Simulation summary

According to r²SCAN, an O atom (bonded to 2 In and 1 Ga; 3.43 Å from the defect) at interstitial H (charge -1; as a hydroxyl; nearest metals Zn at 2.3 Å, Ga at 2.5 Å, Zn at 2.8 Å, Ga at 2.9 Å and Ga at 3.2 Å) in am-InGaZnO4 (remark: not checked against measurements; a learned potential made the glass; it may ionize in a larger cell; metals trap two of the electrons, and in HSE06 such forms are almost never as stable as charge +1; includes a lasting rearrangement of the glass; without the cell's charged background, about 0.2 eV higher per unit of positive charge; with the core hole its sign may differ) has an O 1s binding energy shift without final-state effects, relative to the O average in the defect-free film of -0.40 eV and an O 1s binding energy shift in the initial-state approximation, relative to the same atom without the defect of -0.06 eV.